| Formula | Symmetry | Theory | Result |
|---|---|---|---|
| orthorhombic Rh2YLa | Amm2 | r2SCAN | 4d-projected electron count per Rh site in the occupied bands 8.4; DOS-weighted average of E − EF over occupied Rh 4d states -2.02 eV |
| monoclinic In3PdBa3 | C2/m | r2SCAN | worst-axis resistivity scaling figure of merit ρ0 × λ 68.3 ×10⁻¹⁶ Ω m² |
| orthorhombic AlAuAg | Cmcm | r2SCAN | ⟨V_Bader⟩(Ag) 17.4 Å^3; ⟨V_Bader⟩(Au) 25.4 Å^3; ⟨V_Bader⟩(Al) 7.1 Å^3 |
| trigonal ordered Mg0.5Hg0.5Te | P3m1 | r²SCAN+rVV10 | ab-plane effective electron mass 0.29 m0; me*[001] 0.40 m0 |
| monoclinic Co11CuO16 | P2/m | r²SCAN+U | modulus of elasticity in shear 85.6 GPa; modulus of elasticity 227 GPa; Poisson's ratio ν 0.32; crystallographic density Dx 6.04 g/cm^3; bulk modulus under hydrostatic loading 216 GPa; elastic anisotropy (universal index) 0.47 |
| tetragonal LiGaSe2O6 | I-42d | r2SCAN | energy spacing of the two uppermost valence bands 0.00 eV |
| cubic Au4Pd4Ba3 | I-43m | r2SCAN | shortest Pd–Au distance 2.61 Å; shortest Ba–Au distance 3.38 Å |
| hexagonal Al3CuIrCoHf3 | P-6 | r2SCAN | 3d-projected electron count per Cu site in the occupied bands 9.7; DOS-weighted average of E − EF over occupied Cu 3d states -4.28 eV; 3p-projected electron count per Al site in the occupied bands 2.4; DOS-weighted average of E − EF over occupied Al 3p states -3.39 eV |
| monoclinic UMgBa2S6 | P2_1/c | r²SCAN+rVV10 | zz component of the Ba electric-field-gradient tensor in its principal axis system 3.94 ×10²¹ V/m²; asymmetry parameter of the electric field gradient at Ba 0.98; magnitude of CQ(Ba) 22.5 MHz; highest Ba NQR frequency 12.9 MHz; zz component of the Mg electric-field-gradient tensor in its principal axis system 0.094 ×10²¹ V/m²; asymmetry parameter of the electric field gradient at Mg 0.52 |
| triclinic VNICl3 | P-1 | r²SCAN+U+rVV10 | calculated minimum direct band gap 1.51 eV; calculated SOC-corrected band gap 1.40 eV; calculated spin-orbit-corrected direct band-gap energy 1.44 eV |
| B2 europium telluride | - | r²SCAN+rVV10 | reflectivity for light of wavelength 450 nm 28 %; reflectivity for light of wavelength 550 nm 30 %; reflectivity for light of wavelength 633 nm 27 %; reflectivity for light of wavelength 650 nm 27 % |
| Ni6RhCu | Fmmm | r2SCAN | ⟨V_Bader⟩(Ni) 10.7 Å^3; ⟨V_Bader⟩(Rh) 14.5 Å^3; ⟨V_Bader⟩(Cu) 10.6 Å^3 |
| orthorhombic Ir5V | Cmmm | r2SCAN | imaginary part of the interband dielectric function at 0.5 eV 149; imaginary part of the interband dielectric function at 0.75 eV 119; imaginary part of the interband dielectric function at 1 eV 83; imaginary part of the interband dielectric function at 1.25 eV 72; imaginary part of the interband dielectric function at 1.5 eV 54; imaginary part of the interband dielectric function at 2 eV 43 |
| monoclinic SnGe2Cl6 | C2/c | r²SCAN+rVV10 | calculated minimum direct band gap 3.13 eV; calculated SOC-corrected band gap 3.07 eV |
| monoclinic FeTbGe2 | P2_1/m | r2SCAN | heat of formation -0.49 eV atom⁻¹ |
| Ni2Pd6Ag | P-6m2 | r2SCAN | worst-axis resistivity scaling figure of merit ρ0 × λ 59.9 ×10⁻¹⁶ Ω m² |
| rhombohedral Zn2NiLa | R3m | r2SCAN | free-carrier plasma frequency 4.32 eV; Fermi-surface rms average of vF 4.27 ×10⁵ m/s; ρλ 13.1 ×10⁻¹⁶ Ω m²; lowest Drude plasma frequency 2.80 eV; maximum Drude plasma frequency 4.90 eV; resistivity–mean free path product along the best axis 10.5 ×10⁻¹⁶ Ω m² |
| monoclinic CrCuRbF6 | C2 | r²SCAN+U | calculated minimum direct band gap 2.22 eV |
| monoclinic Pd2La2Ca3 | C2/m | r2SCAN | electronic density of states at the Fermi level N(EF) 1.00 per eV per atom |
| orthorhombic SnPbMg2K4 | Amm2 | r2SCAN | zz component of the Sn electric-field-gradient tensor in its principal axis system 2.24 ×10²¹ V/m²; asymmetry parameter of the electric field gradient at Sn 0.64 |
| triclinic CdPF6Cl | P1 | r²SCAN+rVV10 | shortest P–F distance 1.57 Å; shortest Cd–F distance 2.35 Å; shortest Cd–Cl distance 2.45 Å |
| rhombohedral MgCu2O4 | R3m | r2SCAN | volume 10.1 Å3/atom |
| ScTi5N4 | C2/m | r2SCAN | C44 132 GPa; C55 100 GPa; C66 146 GPa; C15 -14.2 GPa; C25 -1.2 GPa; C35 10.5 GPa |
| NbMo14Al | Cmmm | r2SCAN | optical absorption per unit volume of a small spherical particle in water between 400 and 700 nm 9.3 μm²/μm³; optical absorption per unit volume of a small spherical particle in water between 700 and 1350 nm 3.5 μm²/μm³ |